* LaIr2Ga2 (space group I4/mmm): PBE mass density 11.50 g cm⁻³, energy above the convex hull of competing phases -21 meV atom⁻¹, cohesive energy 5.54 eV per atom, total DOS at the Fermi energy 0.46 per eV per atom
* MgMo2O7 (magnesium dimolybdate) (space group P21/c): r2SCAN mass density 3.44 g cm⁻³, energy above the convex hull of competing phases 6 meV atom⁻¹, cohesive energy 5.60 eV per atom
* CoB (space group Pnma): r2SCAN mass density 7.67 g cm⁻³, energy above the convex hull of competing phases -128 meV atom⁻¹, cohesive energy 5.75 eV per atom, total DOS at the Fermi energy 0.11 per eV per atom; vs measured: density = 7.32 g/cm³ (orthorhombic)
* Ti2Se2S (space group P21/m): r2SCAN mass density 4.71 g cm⁻³, energy above the convex hull of competing phases 21 meV atom⁻¹, cohesive energy 4.92 eV per atom, total DOS at the Fermi energy 0.39 per eV per atom
* Na2Pb2O3 (space group C2/c): r2SCAN mass density 6.17 g cm⁻³, energy above the convex hull of competing phases -14 meV atom⁻¹, cohesive energy 3.74 eV per atom
* AcGaO3 (space group I4/mcm): r2SCAN mass density 9.30 g cm⁻³, cohesive energy 5.94 eV per atom
* Hg3GeF6 (space group R-3m): r2SCAN mass density 6.51 g cm⁻³, cohesive energy 2.93 eV per atom
* half-Heusler MgCuSb: HSE06 mass density 5.82 g cm⁻³, energy above the convex hull of competing phases -80 meV atom⁻¹
* ScIr5P (space group P4/mmm): r2SCAN mass density 16.64 g cm⁻³, cohesive energy 6.70 eV per atom, total DOS at the Fermi energy 0.669 per eV per atom
* CsFeP2O7 (space group P21/c): r²SCAN+U mass density 3.83 g cm⁻³, energy above the convex hull of competing phases -36 meV atom⁻¹
* Ra2GeO4 (space group Pnma): r2SCAN mass density 7.71 g cm⁻³, energy above the convex hull of competing phases -74 meV atom⁻¹, cohesive energy 5.22 eV per atom
* InF3 (space group R-3c): r2SCAN mass density 4.83 g cm⁻³, energy above the convex hull of competing phases -920 meV atom⁻¹, cohesive energy 4.04 eV per atom; vs measured: density = 4.39 g/cm³ (hexagonal, 298 K), cohesive energy = 4.31 eV per atom (heats of formation)
* PbSnS2 (space group Pmc21): rev-vdW-DF2 mass density 6.26 g cm⁻³, energy above the convex hull of competing phases 22 meV atom⁻¹; vs measured: PbSnS2 (teallite, Pnma): density = 6.36 g/cm³ (measured on mineral)
* YPd2Tl (space group Fm-3m): r2SCAN mass density 10.70 g cm⁻³, energy above the convex hull of competing phases 26 meV atom⁻¹, cohesive energy 4.29 eV per atom, total DOS at the Fermi energy 0.47 per eV per atom
* Bi3CdO5I (space group P-1): r²SCAN+D4 mass density 8.15 g cm⁻³
* Be2AlTe2Cl3 (space group C2): r²SCAN+rVV10 mass density 3.36 g cm⁻³, energy above the convex hull of competing phases 95 meV atom⁻¹, cohesive energy 3.65 eV per atom